DFT results

According to BLYP, the (100) surface of Co3Si [I4/mmm] (3.5 Å film) has a net magnetic moment of 0.99 μB per atom.
According to HSE, a (10-10)-oriented Ag2PbMnCl6 surface [R-3, No. 148] (thickness t = 7.7 Å) has a net magnetic moment of 0.50 μB per atom.
According to LDA (VWN), a (101)-oriented CrIr surface [P4/mmm, No. 123] (thickness t = 10.7 Å) has a net magnetic moment of 0.00 μB per atom.
According to N12, a (11-20)-oriented RhCo5Ni surface [R3m, No. 160] (thickness t = 6.3 Å) has a net magnetic moment of 1.37 μB per atom.
At the HSE level, La2FePdO6 [R-3] (remark: not the ground state) shows a net magnetic moment of 0.40 μB per atom.
At the HSE level, a (110)-oriented CoPtCu2 surface [P4mm, No. 99] (thickness t = 5.6 Å) shows a net magnetic moment of 0.60 μB per atom.
At the r²SCAN level, a (10-10)-oriented CrRu2 surface [P63/mmc, No. 194] (thickness t = 7.1 Å) (remark: doubtful) shows a net magnetic moment of 0.25 μB per atom.
At the GAM level, a (010)-oriented MoInO4 surface [Cmmm, No. 65] (thickness t = 6.8 Å) shows a net magnetic moment of 0.17 μB per atom.
According to HISS, NbCrTe5 [P21/m, No. 11] has a net magnetic moment of 0.42 μB per atom.
At the HSE level, a film, in (001) orientation, of CoCr2Te4 (ca. 12 Å thick, in the ordered crystal's own setting, outermost Te sites occupied by S) shows a net magnetic moment of 1.02 μB per atom.
At the r²SCAN level, FeCo3Ge [Cmcm, No. 63] shows a net magnetic moment of 1.52 μB per atom.
At the r²SCAN+rVV10 level, a (110)-oriented Sc2ZrCo3 surface [P4/mmm, No. 123] (thickness t = 8.8 Å) shows a net magnetic moment of 0.27 μB per atom.
According to GGA-PBEsol, a film, in (001) orientation, of YFe4Sn6 (approximately 9 Å thick, indexed in the unit cell of the ordered structure) has a net magnetic moment of 0.56 μB per atom.
At the HSE level, a (101)-oriented Fe5Co3Pd2 surface [P4/mmm, No. 123] (thickness t = 10.8 Å) shows a net magnetic moment of 2.20 μB per atom.
According to GGA-PBEsol, Ir4Ni4Pd [I4/mmm, No. 139] has a net magnetic moment of 0.21 μB per atom.
At the optPBE-vdW level, a (110) film of CoTi2Se4 (about 10 Å thick) shows a net magnetic moment of 0.12 μB per atom.